Simulation summary

According to DD-r2SCAN, a defect pair of nitrogen at the oxygen position and zirconium at the silicon position (NO–ZrSi) in quartz (SiO₂) [P3₂21] (in its lowest form at each charge) (remark: depends on the cell's size; not checked against measurements) has an algebraically smallest eigenvalue of Pij, the elastic dipole tensor, in the +1 charge state with EF at the valence-band edge (positive if the crystal expands) of -17.5 eV, an intermediate principal component of the defect elastic dipole in charge state +1, Fermi energy at the valence-band maximum, positive for a defect that expands the host of 6.1 eV and a highest elastic dipole principal value for the defect with charge +1, Fermi level at the top of the valence band (expansion positive) of 17.0 eV.
According to PBEsol on HSE06 geometries, a defect pair of nitrogen at the oxygen position and interstitial copper (N(O)–Cuᵢ) in alpha-Al₂O₃ [R3̄c] (charge +2, spin 1, about C1 symmetry, nucleus: Cu with 5 O at 1.93 to 2.01 Å, 1 N at 1.94 Å and 2 Al at 2.26 to 2.28 Å, part of the defect and with the most spin) has a net spin within the atom's Voronoi cell of 0.807 electrons.
At the optB88-vdW//rev-vdW-DF2 level, CoH(PF₃)(a) → CoH(a) + PF₃(a), CoSi₂(110), Co/Si termination (remark: the same calculation in rev-vdW-DF2 missed its lab check) shows an ETS − EIS, with the adsorbed reactant as initial state of 0.46 eV.
At the PBE0-D3(BJ)/SMD//B3LYP-D4 with no outer waters level, the aqueous conversion of [Sn(HPO4)(OH)3(H2O)2]⁻ (octahedral, singlet, ligand bound by 1 phosphoryl O, protonated at phosphoryl O) to [Sn(H2PO4)(OH)4(H2O)]⁻ (octahedral, singlet, ligand bound by 1 phosphoryl O, protonated at phosphoryl O ×2) (balanced by liquid water; ligand, in any protonation state: phosphate) (remark: not checked against measurements) shows a standard-state Gibbs free energy change (25 °C) of -0.4 kJ/mol.
According to harmonic transition-state theory on r2SCAN+rVV10//rev-vdW-DF2, the reaction Mo((CH3)3CN)2(N(CH3)2)2* → Mo(CH3C(CH2)(CH3)N)((CH3)3CN)(N(CH3)2)2* + H* on Mo(321) precovered with 3.0 N(CH3)2 per nm² (1.67 nm² cell) (remark: the same calculation in rev-vdW-DF2 missed its lab check on clean surfaces' barriers; any barrier to entering the layer is left out; may be too fast, as any rise to the separated fragments isn't counted) has a log10 of the reactive sticking probability at 300 °C, assuming no blocking by the layer of -5.6.
According to r2SCAN+rVV10, wurtzite Zn0.67Mg0.33O with Ca on 4.17% of the cation sites (stress-free, one quasi-random Zn30Mg16Ca2O48 cell, uniform polarization reversal through the layered hexagonal structure) (remark: this method missed its lab check; real films switch at far lower fields) has an Ec,int from the path's maximum slope, forward direction of 10.5 MV/cm and a homogeneous-switching coercive field from the path's steepest slope, backward of 10.7 MV/cm.
According to r2SCAN ΔSCF on r2SCAN+rVV10 geometries, a C atom (in C9H21O3Ti; bonded to H, O and 2 C; one of 3 alike) of the adsorbed product of the step O-H* + Ti(OiPr)4 → O-Ti(OiPr)3* + iPrOH on hydroxylated monoclinic HfO2(-111), with 2.3 terminal OH and 2.3 bridging OH per nm² (coverage 0.76 per nm²) (remark: not checked against measurements; the product may have lower forms) has a core-level C 1s binding-energy shift (relative to C bonded to H, O and 2 C in gaseous Ti(OiPr)4) of -0.27 eV and an initial-state part of the C 1s shift (relative to C bonded to H, O and 2 C in gaseous Ti(OiPr)4) of 0.76 eV.
According to RPBE-D3//r2SCAN+rVV10, Mo(CO)₆ on anatase TiO₂(101) fluorinated to 5.2 nm⁻² terminal F plus 5.2 nm⁻² bridging F (coverage 0.86 per nm², intact) (remark: not checked against measurements; the gap nearly closes, so it's sensitive to the cell and method) has an adsorption energy E_ads (negative = exothermic) of -0.44 eV.
At the ωB97X-D3(BJ) level, the product complex of the gas-phase ligand exchange TiCpCl3 + Zn(C2H5)2 → Ti(C2H5)CpCl2 + Zn(C2H5)Cl (singlet) shows a ΔS(298 K, 1 bar) relative to separated reactants of -196.6 J/(mol K), a length of the shorter additional bond between the reactants (Cl-Zn) of 2.78 Å, a MBO(Cl–Zn) for the shorter additional inter-reactant bond of 0.15, a Cl–Zn bond length for the longer additional bond between the two reactants of 2.80 Å, a Mayer BO (Cl-Zn, longer additional reactant–reactant bond) of 0.14 and a Σq_Hirshfeld (atoms of reactant 1) of -0.11 e.
According to DFT-r2SCAN, a defect pair of calcium at the gallium position and scandium at the gallium position (CaGa–ScGa) in wurtzite GaN [P6₃mc] (charge -1) (remark: such values missed their lab check, which had only other elements) has an initial-state Ga 2p core-level shift ΔEB with respect to the perfect crystal for the atom at 2.8 Å from the defect centre of -0.53 eV, an initial-state Ga 2p core-level shift ΔEB with respect to the perfect crystal for the atom at 3.9 Å from the defect centre of -0.19 eV, an initial-state chemical shift of the Ga 2p binding energy with respect to the defect-free host, averaged over 2 atoms located 4.2 Å from the center of the defect of -0.28 eV and an initial-state chemical shift of the Ga 2p binding energy with respect to the defect-free host, averaged over 2 atoms located 4.6 Å from the center of the defect of -0.24 eV.
According to LAK on r2SCAN geometries, an O atom (bonded to 4 In; to 3 In without the defect; 2.33 Å from the defect) at an O vacancy with one H 3.7 Å away (charge -1; as H on metal; the missing O was bonded to 3 In; the metals nearest to the vacant site are In at 1.9 Å, In at 2.0 Å, In at 2.4 Å, In at 2.7 Å and Zn at 4.0 Å) in a-In-Zn-O (cation ratio In:Zn = 5:1) (remark: such values missed their lab check; a learned potential made the glass; the structure isn't a minimum in HSE06; it may ionize in a larger cell; metals trap two of the electrons, and in HSE06 such forms are almost never as stable as charge +1; the sign means little, as η is near 1) has a ¹⁷O quadrupolar coupling constant C_Q of 2.37 MHz.
At the LAK on r2SCAN geometries level, an In atom (bonded to 6 O; 3.72 Å from the defect) at an O vacancy (charge +2; the missing O was bonded to 2 In and 1 Ga; nearest metals Ga at 1.9 Å, In at 2.5 Å, In at 2.8 Å, In at 3.2 Å and In at 3.6 Å) in amorphous In-Ga oxide (In:Ga = 2:1) (remark: such values missed their lab check, which had only other elements; a learned potential made the glass; includes a lasting rearrangement of the glass) shows a ¹¹⁵In nuclear quadrupole coupling constant (C_Q) of -152 MHz.
At the r2SCAN-D4//ωB97X-D3(BJ) level, the gas-phase dissociative ionization e⁻ + Cu(thd)2 → Cu(thd)⁺ + thd + 2 e⁻ (thd: 2,2,6,6-tetramethyl-3,5-heptanedionato) (remark: not checked against measurements) shows a 0 K thermochemical threshold energy of 10.62 eV.
According to PBEsol ΔSCF on HSE06 geometries, an O atom (bonded to 1 Ga at 1.83 Å, 1 Zn at 1.84 Å and 1 In at 2.16 Å; 3.7 Å from the defect's centre; 1.8 Å into the amorphous In3GaZn2O8 from the interface) at an In vacancy with added H (charge 0; 1.7 Å into the amorphous In3GaZn2O8 from the interface) in a stack of non-crystalline Al₂O₃ layer over a non-crystalline In₃GaZn₂O₈ underlayer (remark: atoms' shifts narrowly missed their lab check; one small model of the interface) has an O 1s core-level shift (CLS) referenced to the same atom in the defect-free cell of -0.14 eV, a contribution of initial-state effects to the oxygen 1s XPS shift compared with the same atom without the defect of -0.15 eV and a ΔEB^final(O 1s), screening term only, vs. the same atom without the defect of 0.01 eV.
According to r2SCAN with HSE06 band edges, Pt on Nb's site in ferroelectric LiNbO3 [R3c] (remark: a further charge may be stable) has a lowest stable charge state of -3 e.
According to RPBE//rev-vdW-DF2, cyclo[CH2CHCHCHCHCH] adsorbed on Ru(0001) precovered with 3.9 CO per nm² (1.02 nm² cell) (remark: the same calculation in rev-vdW-DF2 missed its lab check on clean surfaces) has a ΔEf [CH₄(g)/H₂(g) reference] of 6.77 eV and a change in E_ads with respect to the pristine surface (positive = less strongly bound) of 0.40 eV.